Computed values

| Compound | Symmetry | System | Method | Remark | Result |
|---|---|---|---|---|---|
| Pd3CuGa intermetallic | Cmcm | - | r2SCAN+rVV10 | - | modulus of rigidity 54 GPa; Young's modulus of elasticity 147 GPa |
| MnSn15Te16 (manganese tin telluride) | Im-3m | (411) surface plane | r2SCAN+rVV10 | - | γ_surf 0.39 J/m2 |
| Nb2Mo2AlC3 (niobium molybdenum aluminum carbide) | P63/mmc | B_i | r2SCAN meta-GGA | with one C atom pushed out of its site | B–host binding energy for a single guest atom -0.46 eV; relaxation volume of one B interstitial 3.2 Å^3 |
| ordered In0.75Al0.25Sb | P-43m | - | HSE06 with spin-orbit coupling where it matters, at 300 K | - | HSE06 hole DOS mass 0.55 m_0 |
| ordered Ca7Hg0.5Zn0.5O8 | P4/mmm | - | HSE06 hybrid DFT | - | calculated E_gap 2.77 eV |
| NiCrTe2 (nickel chromium telluride) | P21/c | - | r2SCAN+rVV10 | - | formation enthalpy -0.26 eV per atom |
| Ca2Pd2Ag intermetallic | Immm | (011) surface plane | r2SCAN meta-GGA | - | workfunction 3.04 eV |
| Ba6Pt3Bi | P21/m | - | r2SCAN+rVV10 | - | formation enthalpy -0.82 eV per atom |
| Mn2FeAl3 intermetallic | P4/mmm | - | r2SCAN meta-GGA | - | modulus of rigidity 79 GPa; Young's modulus of elasticity 195 GPa |
| Y3ZnN (yttrium zinc nitride) | Pm-3m | - | DFT (PBEsol) | - | formation enthalpy -0.87 eV per atom |
| Ti4ZnN2 (titanium zinc nitride) | Cmcm | - | r2SCAN meta-GGA | - | incompressibility 193 GPa |
| CuTa2Te4 (copper tantalum telluride) | C2/m | (20-1) surface plane | the study of adsorption in HSE06+D4 (starting from r2SCAN's structures) | - | oxygen adsorption energy E_ads at the HSE06-D4 level 0.077 eV |